{"formula": "GaSb (Sn knock-on, strain +2.5%)", "xc": "VASP (LDA)", "barrier against return [eV]": 0.416, "pair's relaxation volume [Å³]": -4.45}
{"formula": "GaAs (Al knock-on, strain +2%)", "xc": "PBEsol with the dimer method", "barrier against return [eV]": 0.418}
{"formula": "Tl knocked out of InP", "xc": "PBEsol with the dimer method", "barrier against return [eV]": 0.264}
{"formula": "GaN (Zn knock-on, strain +1%)", "xc": "PBEsol with the dimer method", "barrier against return [eV]": 0.572}
{"formula": "Zn knocked out of GaAs", "xc": "PBEsol with the dimer method", "barrier against return [eV]": 0.178}